BLYP run on magnesium zinc oxide (Mg2ZnO3) (P-3m1), -2.4% uniaxial strain parallel to [0001] finished: volume = 10.0 Å3/atom
DFT (PBEsol) run on Zr-V-W compound ZrVW (Imma) finished: volume = 17.0 Å3/atom